Simulation summary

Compound & Space group & Case & Method & Remark & Substitution energy [eV] \\
\hline
tetragonal Pd12AuSn3 & P4/mmm & Co substitutional on Pd (site 2 of 5), 1 in every 24 substituted & PET-OMat-S (machine-learned potential) & - & 1.20 \\
Bi3Te2S & P-3m1 & Br substituting for Te (6-fold site), 1 in 12 & r²SCAN+D3(BJ) & - & -0.35 \\
orthorhombic Sr2MgAu4In3 & C222 & Pt substitutional on Au (site 1 of 3), 1 in every 12 substituted & SevenNet-l3i5 (machine-learned potential) & - & -0.25 \\
diamond cubic Si & Fd-3m & Ir substituting for Si, 1 in 54 & DFT-LDA & doubtful & 0.29 \\